First-principles data

free-standing (010) slab of polar orthorhombic (Pca21) Hf0.5Zr0.5O2 with 6 cation layers, polar axis c, Hf and Zr in alternate planes, bare by r2SCAN+rVV10 (remark: not checked against measurements) -> fraction of the bulk polar displacement present at the slab centre, along the bulk polar direction 110 %, in-plane cation–anion polar displacement magnitude δ∥ at the film center 0.317 Å, absolute out-of-plane polar displacement of the cations with respect to the anions at mid-film 0.000 Å
free-standing (101) slab of polar orthorhombic (Pca21) ZrO2 with 8 cation layers, polar axis c, at +3% biaxial strain, bare by r2SCAN+rVV10 (remark: not checked against measurements; it may have no barrier to the lower form; only metastable) -> fraction of the bulk polar displacement present at the slab centre, along the bulk polar direction 35 %, in-plane cation–anion polar displacement magnitude δ∥ at the film center 0.087 Å, polar shift of the cation sublattice against the anion sublattice at the slab center, toward the positive face 0.049 Å